## CdInAlTe4 (I-4), temperature: 900, bands: hse06, doping: 19
Boltzmann transport at a constant relaxation time (r²SCAN's bands fitted to HSE06's, with spin-orbit coupling) results
thermopower at 900 K for 10¹⁹ cm⁻³ hole doping within the constant scattering time approximation: 436 μV/K
hole conductivity effective mass at 900 K and a carrier concentration of 10¹⁹ cm⁻³: 0.64 m_0
hole Fermi-surface complexity factor (carrier density 10¹⁹ cm⁻³, T = 900 K): 1.9
p-type power factor maximised over carrier concentration at 900 K for a 10 fs scattering time: 36.0 μW/(cm K²)
p-type PF_max (best axis, 900 K, τ = 10 fs): 36.2 μW/(cm K²)
p-type PF_best/PF_worst at 900 K and the optimal doping for the best axis: 1.0

## monoclinic GaIn3N4 (Cm, no. 8), temperature: 900, bands: hse06, doping: 19
Boltzmann transport at a constant relaxation time (r²SCAN's bands fitted to HSE06's, with spin-orbit coupling) results
thermopower at 900 K for 10¹⁹ cm⁻³ hole doping within the constant scattering time approximation: 556 μV/K
hole conductivity effective mass at 900 K and a carrier concentration of 10¹⁹ cm⁻³: 1.54 m_0
hole Fermi-surface complexity factor (carrier density 10¹⁹ cm⁻³, T = 900 K): 2.1
p-type power factor maximised over carrier concentration at 900 K for a 10 fs scattering time: 59.3 μW/(cm K²)
p-type PF_max (best axis, 900 K, τ = 10 fs): 63.1 μW/(cm K²)
p-type PF_best/PF_worst at 900 K and the optimal doping for the best axis: 1.2